Calculated properties

3C-carborundum, substitutional manganese impurity at the carbon site, charge state +1, 2 unpaired electrons, off-site Mn resembling a vacancy-interstitial pair | PBEsol (remark: from a small supercell, whose images affect the defect strongly) | distance r(Mn–Si) to the 3 nearest Si atoms adjacent to Mn or to its site before relaxation: 2.15 Å | k_stretch(Mn–Si) for the 3 nearest Si neighbouring Mn or its starting site: 13.2 eV/Å² | distance r(Mn–C) to the 3 nearest C atoms adjacent to Mn or to its site before relaxation: 2.21 Å | k_stretch(Mn–C) for the 3 nearest C neighbouring Mn or its starting site: 3.6 eV/Å² | d(Mn–Si) for the 4th closest Si atom among the neighbours of Mn and of its initial site: 2.87 Å | k_stretch(Mn–Si) for the 4th closest Si to Mn among those adjacent to it or to its initial site: -1.9 eV/Å²
loss of one Br atom from adsorbed AlBr2Cl to the Al/Sc-terminated Al3Sc(111) surface, leaving AlBrCl* and Br* | optB88-vdW//rev-vdW-DF2 (remark: the same calculation in rev-vdW-DF2 missed its lab check) | activation energy from the adsorbed reactant: 0.12 eV | transition-state energy relative to the gas-phase reactant: -1.91 eV
gas-phase dissociative ionization e⁻ + IrCp(chd) → IrCp⁺ + chd + 2 e⁻, chd: 1,3-cyclohexadiene | r2SCAN-D4//ωB97X-D3(BJ) (remark: not checked against measurements) | 0 K thermochemical limit for the reaction: 11.42 eV
slab model of the orthorhombic Pca21 Hf0.5Zr0.5O2 (100) surface (free-standing, 6 cation layers), polar axis c, Hf and Zr in alternate planes, 1×2 cell, bare, doped with 1 Sr for Hf and 1 O vacancy per 51 Å² cell, dopants in the outermost cation layer at the face with the lower vacuum level before doping | one-shot HSE06 on r2SCAN+rVV10 orbitals and geometries (remark: not checked against measurements) | energy of solution of rock-salt SrO with formation of monoclinic HfO2: -0.677 eV per Sr